Computed values

According to HISS, a Ga dangling bond with three N back-bonds plus an added S atom near the interface between SiO₂ and the polar faces of GaN (0.7 Å deep in GaN, interface 1, Ga-face (0001) GaN/SiO₂) (remark: one site in one model; a metastable level in HSE06; a lower structure may be missing; the passivant also bonds to other atoms; includes a wider rearrangement of the stack; its depth differs with its charge; the same calculation in HSE06 missed its lab check) has a defect transition level (+3/+2) above EV of GaN of 0.06 eV.